Simulation summary

Q: What does PBEsol give for SrCeI4 [C2/c] (remark: doubtful)?
A: The mean density of states in a window of roughly ±0.4 eV centred on EF is 1.327 states/eV per atom.

Task: estimate the r²SCAN+rVV10 result for trigonal niobium germanide (Nb10Ge7) [P-31m] (remark: doubtful: it includes the strain energy of another functional's geometry).
Answer: E_f -0.5 eV per atom

Q: What does LDA give for cubic CsRbNbVN4 [F-43m]?
A: The electron effective mass m* is 0.29 mₑ.

Task: estimate the HISS result for triclinic intermetallic Zn8InGa3Mg4 [P-1].
Answer: calculated band gap 0.0 eV

Task: estimate the HSE06 result for the (010) surface of Sc5TiAs6 [C2/m] (5.7 Å film) (remark: doubtful: it includes the strain energy of another functional's geometry).
Answer: surface energy σ 1.5 J/m2

Q: What does LDA give for the (11-20) surface of Pb3Sn2S2Se3 [R3m] (4.2 Å film)?
A: The electron affinity χ is 3.7 eV.

Task: estimate the PET-MAD-S 1.6 (machine-learned potential) result for indium replacing gold in tetragonal intermetallic BaAuSn3 [I4mm] (1 in 5).
Answer: substitution energy E_sub 1.0 eV

Q: What does MACE-MPA-0 (machine-learned potential) give for rhombohedral platinum palladium silicide (Pt2PdSi4) [R-3m]?
A: The E_f is -0.5 eV per atom.